Computed values

- tantalum mononitride (TaN) [P-62m], Pd solute, rich limits from the elemental reference phases or the onset of spontaneous vacancy formation, neglecting secondary compound phases: PBEsol on r2SCAN geometries (remark: the same calculation in r2SCAN missed its lab check; may not be converged with the cell's size; this route is in doubt) equilibrium activation energy of diffusion by Ta vacancies, from its most stable site (Ta-rich) 6.78 eV, equilibrium activation energy of diffusion by Ta vacancies, from its most stable site (N-rich) 4.09 eV